Calculations on K2NaLiNb4O8 (space group P3m1) with HSE yield a theoretical bandgap of 2.2 eV. With r²SCAN, we obtain for Cs₂ZnMn₂TeF₆ (space group No. 20) a ΔEf of -2.5 eV/atom. Calculations on In₃SbS₄ (space group No. 11) with r2SCAN+rVV10 yield a volume per atom of 26 Å3/atom. Calculations on Ni₂SiO₅ (space group No. 14) with r2SCAN+U yield a volume per atom of 11 Å3/atom. With derived from DFT (r2SCAN), we obtain for wurtz-stannite Cu₂MgSiS₄ a starting DFT (r2SCAN) gap for G0W0 of 2.22 eV. Calculations on Li₂₂Mg₅Mn₄N₁₈ (space group No. 1) with r2SCANh yield a theoretical smallest direct band-gap energy Eg,dir of 0.71 eV, a ρ of 2.56 g/cm³ and an energy above the convex hull of competing phases of 54 meV atom⁻¹. Calculations on Ta5C3 (space group C2/m) with r²SCAN yield a ρ of 14.84 g/cm³, an energy above the convex hull of competing phases of 63 meV atom⁻¹, an atomisation energy per atom of 8.47 eV/atom and a total DOS at the Fermi energy of 0.30 per eV per atom. Calculations on Sr₇Cu₄Tc₆O₂₁ (space group No. 2) with r2SCAN+U yield a shear modulus of 61 GPa and a Young's modulus of 163 GPa. Calculations on a (101̄) slab of Si₂B₁₁P (space group No. 8) with r²SCAN (remark: may be polar) yield a specific surface energy of 2.8 J/m^2. With r²SCAN, we obtain for Sr₂Mo₂O₅ (space group No. 65) a largest local moment of 0.89 Bohr magnetons, a μ_0M_s of 0.00 T, a magnitude of the spin polarisation of the Fermi-level density of states of 0.00 % and an energy of the lowest non-ferromagnetic order relative to the ferromagnetic state of -119 meV per magnetic atom. With r2SCAN+U, we obtain for K₂Fe₈O₁₃ (space group No. 166) a ρ of 4.18 g/cm³, an energy above the convex hull of competing phases of 27 meV atom⁻¹ and a total DOS at the Fermi energy of 0.16 per eV per atom. Calculations on CaMgV₂O₄ (space group No. 166) with r2SCAN+U yield a theoretical bandgap of 2.3 eV. Calculations on LaCo₂Ni₃ (space group No. 51) (double counting: fixed, bands: pbesol, kelvin: 600) with PBEsol+DMFT at 600 K with a fixed double counting, paramagnetic yield a DMFT bandgap Eg in the PM phase of 0.0 eV, a mass enhancement m*/m from DFT+DMFT of 2.37, a Sommerfeld coefficient γ per formula unit from DMFT of 86.2 mJ/(mol K²), a largest long-lived local moment along one axis in paramagnetic DMFT of 0.99 Bohr magnetons and a maximum DMFT instantaneous local moment √⟨m_z²⟩ of 1.63 Bohr magnetons. Calculations on CoRhIr₂ (space group No. 123) with r²SCAN yield a largest local moment of 1.92 Bohr magnetons, a μ_0M_s of 0.46 T, a magnitude of the spin polarisation of the Fermi-level density of states of 17 % and an energy of the lowest non-ferromagnetic order relative to the ferromagnetic state of 30.5 meV per magnetic atom. With r²SCAN, we obtain for MgTi₄Mn₂ (space group No. 166) a ρ of 4.50 g/cm³, an energy above the convex hull of competing phases of 79 meV atom⁻¹, an atomisation energy per atom of 3.84 eV/atom and a total DOS at the Fermi energy of 0.76 per eV per atom. Calculations on Li₆MnV₂O₆ (space group No. 164) with r2SCAN+U yield a bulk modulus B of 121 GPa. Calculations on In₃P₂ (space group No. 156) with r2SCAN+rVV10 yield a net magnetic moment μ of 0.0 μ_B/atom. Calculations on MoCoPt₂ (space group No. 63) with r²SCAN yield a ρ of 15.89 g/cm³, an energy above the convex hull of competing phases of 99 meV atom⁻¹, an atomisation energy per atom of 5.62 eV/atom and a total DOS at the Fermi energy of 0.64 per eV per atom. With r2SCAN+U+rVV10, we obtain for Mg₃O₂(TeO₃) (space group No. 2) (non-spin-polarized) a volume per atom of 12 Å3/atom. With r2SCAN+rVV10, we obtain for GeTa2Te4 (space group P21/c) (no spin) a volume per atom of 26 Å3/atom. Calculations on CuFeO₂ (space group No. 161) with r2SCAN+U yield a noncollinear stabilization energy relative to the most stable collinear configuration of 15.7 meV per magnetic atom, an energy lowering due to spin noncollinearity with the structure frozen of 18.0 meV per magnetic atom, a stabilisation energy of non-coplanar magnetic order with respect to the lowest-energy planar or collinear order of 0.0 meV per magnetic atom, an E(trial's own order) − E(lowest order found, collinear or not) of 17.4 meV per magnetic atom, a spin-spin angle θij of the nearest noncollinear pair of 126 degrees and a net magnetic moment per magnetic atom with unconstrained spin directions of 0.00 Bohr magnetons. With derived from diffusion Monte Carlo on cohesion (with LDA's fixed nodes) and from the RPA on formation and cohesion (on r2SCAN's orbitals), we obtain for BaSiF₆ (space group No. 166) a RPA underbinding in the cohesive energy of 0.31 eV/atom. With r2SCAN+rVV10, we obtain for InSbO3 (space group P21/c) an energy above the convex hull of competing phases of 29 meV atom⁻¹. Calculations on YRhZnSi (space group No. 129) with r²SCAN yield a ΔEf of -0.7 eV/atom.